According to r2SCAN, tetragonal Sr-Mg-Zn compound SrMgZn$_{3}$ (I$\bar{4}$m2, No. 119) has a formation energy of -0.19 eV/atom. At the r2SCAN+D3(BJ) level, rhombohedral CdTiO$_{3}$ (cadmium titanium oxide) (R3c, No. 161) shows a formation energy of -2.55 eV/atom. Experiment gives CdTiO3 (phase not stated) a formation enthalpy of -1231 kJ/mol, or -2.5513 eV/atom (298 K). According to MACE-MPA-0 (machine-learned potential), cubic Ba$_{2}$AgAs (barium silver arsenide) (Fm$\bar{3}$m, No. 225) has a formation energy of -0.71 eV/atom. At the PBEsol level, Li2ZnIn2Se4S (Cm) shows a formation energy of -0.82 eV/atom.